HgZnSSe [R3m] by revPBE (remark: doubtful: the gap is so narrow that the bands may be inverted) => electron effective mass 0.03 m_e
B2S2Te [I41md], at 3 gigapascals by DFT (PBEsol) => electron effective mass 0.90 m_e